Computed values

- titanium trialuminide (TiAl3) in I4/mmm, tetragonal, vacancy-mediated Sb diffusion, substitutional on the Al site, paired with V_Al: PBEsol on r2SCAN geometries (remark: not checked against measurements; an upper bound; activation energies built on it missed their lab check) migration barrier within the (001) plane 0.89 eV, upper bound on the migration barrier for three-dimensional diffusion 1.66 eV, highest saddle-point energy for solute jumps, relative to the most stable solute–vacancy pair 0.77 eV
- dinickel silicide (Ni2Si) in Pnma, orthorhombic, migration of the Fe interstitial, short axis b, intermediate axis a, long axis c: PBEsol on r2SCAN geometries (remark: not checked against measurements) migration energy along [010] 0.89 eV, migration barrier within the (001) plane 0.90 eV, 3D migration barrier 0.98 eV, formation energy of the highest transition state for Fe migration, referenced to bulk Fe 4.27 eV, E_int − E_min, with E_int for the true interstitial and E_min for the lowest-energy form, on a host site 0.36 eV, activation energy for migration as a true interstitial, with no stop on a host atom's site 1.34 eV
- niobium nitride (NbN) in P-6m2, hexagonal, vacancy-mediated Ti diffusion, substitutional on the Nb site, paired with V_Nb: DFT-r2SCAN (remark: not checked against measurements; activation energies built on it missed their lab check) migration barrier within the (001) plane 2.94 eV, upper bound on the migration barrier for three-dimensional diffusion 3.44 eV, highest saddle-point energy for solute jumps, relative to the most stable solute–vacancy pair 2.34 eV
- NiAl in Pm-3m, Nb migration by the vacancy mechanism, on Ni's site, paired with a vacancy of Ni: PBEsol on r2SCAN geometries (remark: not checked against measurements; an upper bound; activation energies built on it missed their lab check) 3D migration barrier 2.67 eV, highest saddle-point energy for solute jumps, relative to the most stable solute–vacancy pair 1.58 eV
- diffusion of the Si vacancy along the coincidence interface of B20 CoSi(001) with O-terminated α-quartz SiO2(0001), 8:7 surface unit cells, twist angle 0°, in-plane strain in SiO2 of 2.9% and 1.8%: DFT-r2SCAN (remark: this method missed its lab check; an idealized interface; the host has moments that may be an artifact; not relaxed in its magnetic state; r2SCAN probably overstates its magnetism; the interface was relaxed in a higher electronic state) migration barrier along [100] 1.79 eV, migration barrier along [010] 1.98 eV, migration barrier along the easiest direction, referenced to bulk 0.72 eV, migration barrier in the easiest direction minus the bulk's, plus the segregation energy -0.64 eV
- titanium monosilicide (TiSi) in Pnma, orthorhombic, vacancy-mediated Mn diffusion, on the Ti site, paired with a V_Ti, axes b < c < a: optB86b-vdW on r2SCAN geometries (remark: not checked against measurements; activation energies built on it missed their lab check) migration energy along [010] 3.08 eV, upper bound on the migration barrier for three-dimensional diffusion 3.55 eV, highest saddle-point energy for solute jumps, relative to the most stable solute–vacancy pair 2.10 eV
- Ti2CN in I41/amd, Sc migration by the vacancy mechanism, an ordered alloy, on Ti's site, paired with a vacancy of Ti: DFT-r2SCAN (remark: not checked against measurements; activation energies built on it missed their lab check) 3D migration barrier 4.53 eV, highest saddle-point energy for solute jumps, relative to the most stable solute–vacancy pair 4.38 eV
- tantalum nitride (TaN) in P-6m2, hexagonal, migration of the Zn interstitial: RPBE on r2SCAN geometries (remark: not checked against measurements) migration barrier within the (001) plane 2.47 eV, upper bound on the migration barrier for three-dimensional diffusion 4.14 eV, formation energy of the highest transition state for Zn migration, referenced to bulk Zn 11.99 eV
- tungsten disilicide (WSi2) in I4/mmm, tetragonal, migration of the Rh interstitial: optB86b-vdW on r2SCAN geometries (remark: not checked against measurements) migration barrier within the (001) plane 3.41 eV, upper bound on the migration barrier for three-dimensional diffusion 3.67 eV
- diffusion of the interstitial F in bulk fluorite CoSi2: DFT-r2SCAN (remark: not checked against measurements; some host atoms leave their sites in the lowest form) E_m 1.57 eV
- V2N in P-31m, Cd migration by the vacancy mechanism, on V's site, paired with a vacancy of V: RPBE on r2SCAN geometries (remark: not checked against measurements; activation energies built on it missed their lab check) 3D migration barrier 2.77 eV, highest saddle-point energy for solute jumps, relative to the most stable solute–vacancy pair 1.16 eV
- iridium oxide (IrO2) in P42/mnm, tetragonal, vacancy-mediated Ag diffusion, substitutional on the Ir site, paired with V_Ir: PBEsol on r2SCAN geometries (remark: not checked against measurements; a structure wasn't relaxed in its final electronic state; activation energies built on it missed their lab check) migration energy along [001] 4.58 eV, upper bound on the migration barrier for three-dimensional diffusion 4.73 eV, highest saddle-point energy for solute jumps, relative to the most stable solute–vacancy pair 4.58 eV
- zirconium diboride (ZrB2) in P6/mmm, hexagonal, migration of the Zn interstitial: PBEsol on r2SCAN geometries (remark: not checked against measurements) migration energy along [001] 3.26 eV, upper bound on the migration barrier for three-dimensional diffusion 3.27 eV, E_int − E_min, with E_int for the true interstitial and E_min for the lowest-energy form, on a host site 3.05 eV, activation energy for migration as a true interstitial, with no stop on a host atom's site 0.21 eV
- rutile tin dioxide, migration of the Ge_{Sn}–V_{Sn} pair, path: the lowest for long-range travel, charge -4: DFT-HSE06 (remark: depends on the cell's size; not checked against measurements) migration energy 2.64 eV
- tungsten (W) in Pm-3n, cubic, vacancy-mediated Li diffusion, substitutional on the W site, paired with V_W: PBEsol on r2SCAN geometries (remark: not checked against measurements) migration energy along [010] 2.48 eV, upper bound on the migration barrier for three-dimensional diffusion 2.50 eV, highest saddle-point energy for solute jumps, relative to the most stable solute–vacancy pair 2.06 eV, solute–vacancy binding energy (positive = attractive) 0.19 eV
- vanadium aluminum carbide (V2AlC) in P63/mmc, hexagonal, migration of the Ta interstitial: RPBE on r2SCAN geometries (remark: not checked against measurements) migration barrier within the (001) plane 1.63 eV, upper bound on the migration barrier for three-dimensional diffusion 5.17 eV, formation energy of the highest transition state for Ta migration, referenced to bulk Ta 5.60 eV
- trimolybdenum silicide (Mo3Si) in Pm-3n, cubic, vacancy-mediated Re diffusion, substitutional on the Mo site, paired with V_Mo: RPBE on r2SCAN geometries (remark: not checked against measurements; activation energies built on it missed their lab check) 3D migration barrier 2.83 eV, highest saddle-point energy for solute jumps, relative to the most stable solute–vacancy pair 2.81 eV
- c-boron nitride, migration of the Ni interstitial, path: the lowest for long-range travel, charge +2: DFT-HSE06 (remark: not checked against measurements) migration energy 1.46 eV
- HfC in Fm-3m, Pt migration by the interstitial mechanism: DFT-r2SCAN (remark: not checked against measurements) 3D migration barrier 2.54 eV, formation energy of the highest transition state for Pt migration, referenced to bulk Pt 9.58 eV, E_int − E_min, with E_int for the true interstitial and E_min for the lowest-energy form, on a host site 2.04 eV, activation energy for migration as a true interstitial, with no stop on a host atom's site 0.50 eV
- zirconium carbide (ZrC) in Fm-3m, cubic, migration of the Si interstitial: optB86b-vdW on r2SCAN geometries (remark: not checked against measurements) 3D migration barrier 2.09 eV, formation energy of the highest transition state for Si migration, referenced to bulk Si 7.09 eV
- titanium carbide (TiC) in Fm-3m, cubic, vacancy-mediated Pd diffusion, substitutional on the C site, paired with V_C: RPBE on r2SCAN geometries (remark: not checked against measurements; activation energies built on it missed their lab check) 3D migration barrier 2.49 eV, highest saddle-point energy for solute jumps, relative to the most stable solute–vacancy pair 0.77 eV
- missing silicon atom on the C11b MoSi2(110) surface terminated by both molybdenum and silicon, without surface reconstruction: DFT-PBEsol (remark: the same calculation in r2SCAN missed its lab check on pure metals' adatoms; this ideal face wouldn't be stable in equilibrium) migration barrier along [-110] 0.64 eV, migration barrier perpendicular to [-110] 0.66 eV
- migration of the complex of substitutional Cu and a vacancy on Ru sites along the Σ3 (111) symmetric tilt grain boundary about [1-10] in CsCl-structured RuAl: DFT-PBEsol (remark: not checked against measurements) migration barrier along [1-10] 2.71 eV, migration barrier along [11-2] 2.71 eV, migration barrier along the easiest direction, referenced to bulk 0.36 eV, migration barrier in the easiest direction minus the bulk's, plus the segregation energy -0.59 eV
- tantalum disilicide (TaSi2) in P6222, hexagonal, vacancy-mediated Ir diffusion, substitutional on the Si site, paired with V_Si: RPBE on r2SCAN geometries (remark: not checked against measurements; activation energies built on it missed their lab check) migration energy along [001] 0.94 eV, upper bound on the migration barrier for three-dimensional diffusion 1.13 eV, highest saddle-point energy for solute jumps, relative to the most stable solute–vacancy pair 0.94 eV